First-principles data

SrYSb in I4/mmm, (001) surface, 8.6 Å film
functional: DFT (PBEsol)
electronic DOS in a window of about ±0.2 eV centered on the Fermi energy: 1.190 states/eV per atom

Nb5Ir4Rh in P4/mmm
functional: optB88-vdW
electronic DOS in a window of about ±0.2 eV centered on the Fermi energy: 0.828 states/eV per atom

Zr5VRu4 in P4/mmm
functional: HISS
remark: not the ground state; doubtful
electronic DOS in a window of about ±0.2 eV centered on the Fermi energy: 0.371 states/eV per atom

Pd8GaTe2 (010) surface in P-1, film thickness 12.0 Å
functional: DFT (PBEsol)
electronic DOS in a window of about ±0.2 eV centered on the Fermi energy: 0.533 states/eV per atom

Hf3RhCo2 in Cmmm
functional: SG4
electronic DOS in a window of about ±0.2 eV centered on the Fermi energy: 1.038 states/eV per atom

Zr2Te (100) surface in C2/m, film thickness 15.2 Å
functional: r2SCAN meta-GGA
electronic DOS in a window of about ±0.2 eV centered on the Fermi energy: 0.843 states/eV per atom

Pd2In (110) surface in C2/m, film thickness 14.7 Å
functional: r²SCAN+rVV10
electronic DOS in a window of about ±0.2 eV centered on the Fermi energy: 0.328 states/eV per atom

Ti2Cr2C3N (11-20) surface in R-3m, film thickness 7.3 Å
functional: r2SCAN meta-GGA
electronic DOS in a window of about ±0.2 eV centered on the Fermi energy: 0.497 states/eV per atom

CuZn2Al in I4/mmm, (100) surface, 5.6 Å film
functional: DFT (PBEsol)
remark: doubtful
electronic DOS in a window of about ±0.2 eV centered on the Fermi energy: 0.340 states/eV per atom

NiHfAs2 (001) surface in Pnma, film thickness 19.4 Å
functional: r²SCAN+rVV10
electronic DOS in a window of about ±0.2 eV centered on the Fermi energy: 0.495 states/eV per atom

La2BiTe (110) surface in I41/amd, film thickness 9.2 Å
functional: r2SCAN meta-GGA
electronic DOS in a window of about ±0.2 eV centered on the Fermi energy: 0.596 states/eV per atom

Mo4Cr3 (100) surface in I4/mmm, film thickness 6.0 Å
functional: HISS
electronic DOS in a window of about ±0.2 eV centered on the Fermi energy: 0.580 states/eV per atom